DFT results

1. α-quartz SiO2 [P3221], As on Si's site next to interstitial F, charge +1, spin 1/2, about C1 symmetry, nucleus: Si with 4 O at 1.60 to 1.65 Å, 2.57 Å from the atom with the most spin: DD-PBE0 on HSE06 geometries (remark: the isotropic part lacks core polarization) isotropic ²⁹Si hyperfine coupling a 14.4 MHz, axial ²⁹Si hyperfine coupling b (A∥ = a + 2b) -0.74 MHz
2. an N dangling bond (backed by three Al) near the interface of Al2O3 on Al0.25Ga0.75N(0001), 1.3 Å into the Al0.25Ga0.75N from interface 2, the N face, (000-1), of Al0.25Ga0.75N against Al2O3: HSE06 (remark: one site in one model; this method failed its lab check on Si and SiC) effective correlation energy U (charge 0) 0.84 eV
3. Ru [P6_3/mmc, #194], in shear on (10-10) along [-12-10], other stresses relaxed: RPBE (remark: past the first instability in r2SCAN) true shear stress (at 14% shear strain) 20.2 GPa, true shear stress (at 15.8% shear strain) 21.0 GPa, true shear stress (at 17.5% shear strain) 21.2 GPa, true shear stress (at 19.2% shear strain) 20.7 GPa, true shear stress (at 21% shear strain) 19.3 GPa
4. gaseous Ge(NMe2)2, name: bis(dimethylamido)germanium: ωB97M-V without VV10//ωB97X-D3(BJ) (remark: not checked against measurements) mean static electronic polarizability 15.7 Å³
5. He–Co pair (neutral atoms, isolated), lowest electronic state found, the interaction energy over the bare nuclei's repulsion: scalar-relativistic r²SCAN (remark: not checked against measurements; r2SCAN's free Co atom has a configuration that isn't the lowest in CCSD(T)) screening function (0.45 Å apart) 0.0941, screening function (0.5 Å apart) 0.0765, screening function (0.6 Å apart) 0.0520, screening function (0.7 Å apart) 0.0357, screening function (0.8 Å apart) 0.0242, screening function (0.9 Å apart) 0.0161
6. amorphous Si3N4 with surface densities of 4.3 NH2 and 4.3 NH per nm², reaction Mo(CO)6 → MoC6O6(NH2)* (in which the surface's Si-N bond parts, with what it took from the surface in brackets) at a full inhibitor layer of methanesulfonic acid (bound by MeSO3H + NH2* → CH3SO3* + NH3; 3.4 per nm²), 1.16 nm² cell, gas at 10 Pa: transition-state theory on HSE06-D3(BJ)//r²SCAN+rVV10 (remark: not checked against measurements; an unconfirmed saddle; its edge-sharing tetrahedra may be unusually reactive; one patch of a glass that a learned potential made; the slab has a lower form; with estimated vibrations) log10 of the rate constant of the reaction from the adsorbed state in s⁻¹ (250 °C) -10.1
7. SF6 adsorbed on fluorinated rutile TiO2(110) with 5.2 terminal and 5.2 bridging F per nm², coverage 0.87 per nm², intact: HSE06-D3//r²SCAN+rVV10 (remark: not checked against measurements; depends on the slab's thickness; the surface is metastable, as it has a lower form) adsorption energy (negative if bound) -0.26 eV
8. cubic O3Y2 [Ia-3, #206], tantalum incorporated on the yttrium sublattice, on the 24d site with 6 O neighbours at a mean 2.28 Å: r²SCAN with HSE06 band edges (remark: the carriers may be the host's own; a charge may not be stable; a further charge may be stable) lowest stable charge -1 e
9. interstitial F in a stack of monoclinic HfO2(001) between Ti3AlC(001) electrodes, 2.0 Å from the electrode's outer plane at interface 1, 7.5×10¹³ per cm²: LAK (remark: one site in one model; not checked against measurements) formation energy at the electrode's Fermi level (against F2 molecules) -5.18 eV
10. zinc-blende CSi, nitrogen at an interstitial site, 3C polytype, charge +2, spin 1/2, about C2v symmetry, nucleus: Si with 3 C at 1.83 to 1.86 Å and 1 N at 1.85 Å, 1.85 Å from the atom with the most spin, mean of 2 alike: PBEsol on HSE06 geometries net spin on the atom (in its Voronoi cell) 0.003 electrons
11. interstitial O in amorphous Ga2O3, at a site where it rests at charge 0 as a peroxide ion, with O bonded to Ga at 1.93 Å, Ga at 1.95 Å, and O bonded to Ga at 1.93 Å: HSE06 (remark: a learned potential made the glass; not checked against measurements, and a related check on crystals missed; a single hole may be bound too weakly; one site in one model) transition level below conduction band (0/-1) 1.03 eV, transition level below conduction band (-1/-2) 1.45 eV, transition level above valence band (0/-1) 2.63 eV, transition level above valence band (-1/-2) 2.21 eV
12. elementary step CH3C(O)CHCHCHCHCH* + * → CH2C(O)CHCHCHCHCH* + H* on Mo(110): optB88-vdW//rev-vdW-DF2 (remark: the same calculation in rev-vdW-DF2 missed its lab check) activation barrier from the adsorbed reactant 0.87 eV